AuBrPSb (P3m1), pressure: 0.5 GPa by PBE+D3(BJ) (remark: doubtful) -> shortest distance from Au to its first shell of neighbours 2.209 Å
Au₃Co₃Sn₂ (R3m), pressure: 2 GPa by optB88-vdW -> density of states within about 0.2 eV of the Fermi level 0.903 states/eV per atom, spin polarisation near the Fermi level -49.74 %, largest spin moment on one atom 1.467 μB